iridium diphosphide (P2_1/c)
functional: DFT-PBEsol
m_e*: 0.90 m_e